compound, space group, system, functional, remark, top zone-centre optical mode [cm^-1]
KInO2, #194, "+2% biaxial strain in (11-20), no Poisson relaxation", MACE-MPA-0 (machine-learned potential), without LO-TO splitting, 469
CuAgPb2N2O2, #6, -, DFT-r2SCAN, without LO-TO splitting, 666
KAu2PSe4, #23, P = 6 GPa, DFT-HSE06, without LO-TO splitting, 460
HfCuZn2, F-43m, -, HSE12, without LO-TO splitting, 199
MnSnF6, #2, same cell size and shape as CuSnF6, DFT-PBEsol, without LO-TO splitting, 548
Ta5MoN6, #44, -, DFT-PBEsol, without LO-TO splitting, 699
Nb6C2ON3, #8, -, SevenNet-l3i5 (machine-learned potential), without LO-TO splitting, 690
CsCaLaCl6, #149, same cell size and shape as CsCaLaBr6, DFT-r2SCAN, without LO-TO splitting, 228